Computed values

Crystal; Space group; System; Theory; Principal ¹³C hyperfine value (smallest in size) [MHz]; Principal ¹³C hyperfine value (middle in size) [MHz]; Principal ¹³C hyperfine value (largest in size) [MHz]; Core-polarization part of the isotropic ¹³C hyperfine coupling [MHz]
C; Fd-3m; Zr on C's site, charge +1, spin 1/2, about Cs symmetry, nucleus: C with 4 C at 1.51 to 1.54 Å, 3.61 Å from the atom with the most spin, mean of 2 alike; HSE06; 5.84; 6.04; 10.2; -1.08